DFT results

- SiO2(101) (α-cristobalite, 4.9 single silanols/nm²), reaction O-H* + SiMe2(OMe)2 → O-SiMe2(OMe)* + MeOH (first ligand exchange), 1.63 nm² surface cell: HSE06-D3(BJ)//r²SCAN+rVV10 with a ωB97M-V cluster correction (remark: not checked against measurements) ΔE_ads of the pre-reaction complex (negative when bound) -0.99 eV, reaction energy from separated reactants to separated products -0.59 eV, reaction energy from isolated reactants to adsorbed products (before desorption) -1.21 eV, ΔE for desorption of the volatile product 0.62 eV
- Si(100)-(2×1), with one H on each dimer atom, reaction Si-H* + MnCp2 → Si-Mn(C5H5)* + CpH (ligand exchange on a hydrogen-ended surface), 1.18 nm² cell: HSE06-D3(BJ)//r²SCAN+rVV10 (remark: not checked against measurements) adsorption energy of the reactant before it reacts (negative values mean binding) -0.38 eV, reaction energy from separated reactants to separated products -0.05 eV
- β-Si3N4(0001) terminated with 6.0 OH and 6.0 NH groups per nm², reaction O-H* + ZnEt2 → O-ZnEt* + C2H6 (first ligand exchange), surface cell area 1.50 nm²: HSE06-D3(BJ)//r²SCAN+rVV10 (remark: not checked against measurements) adsorption energy of the reactant before it reacts (negative values mean binding) -0.62 eV, reaction energy from separated reactants to separated products -1.33 eV, E(separated products, best site found) − E(separated reactants) -1.40 eV, reaction energy from separated reactants to adsorbed products, before desorption -1.62 eV, energy cost of desorbing the gaseous product from the surface 0.29 eV
- bare amorphous Al2O3, etch step *AlF + HF(g) → *AlF-F + H (on 1 O) (HF splitting its H-F bond; once the site has reacted with 1 HF), at a site with one Al that starts bonded to F at 1.66, O at 1.71, O at 1.79 and O at 1.83 Å, 1.11 nm² cell: HSE06-D3(BJ)//r²SCAN+rVV10 (remark: not checked against measurements; one patch of a glass that a learned potential made) ΔE_ads prior to reaction (< 0 when bound) -0.84 eV, reaction energy from separated reactants to product -1.10 eV
- otherwise H-covered Ge(110), reaction Si2Cl6(g) → Si2Cl5* + Cl* (dissociative adsorption) at two bonded surface atoms (bare Ge and bare Ge), 1.36 nm² cell: RPBE//r²SCAN+rVV10 (remark: not checked against measurements) adsorption energy of the reactant before it reacts (negative values mean binding) 0.36 eV, reaction energy relative to the separated reactants 0.01 eV